DFT results

anatase (TiO<sub>2</sub>), complex of a nitrogen-for-oxygen substitution and an aluminum-for-titanium substitution, most stable configuration of each charge state by DFT-HSE06 (remark: an unsure charge correction; the supercell may bias an open shell's anisotropy; not checked against measurements) => transition level above the valence band top at a hydrostatic volume change of +1.5% (+4/+1) 2.339 eV, transition level above the valence band top at +1% strain under uniaxial stress along [100] in the most favourable orientation (+4/+1) 2.306 eV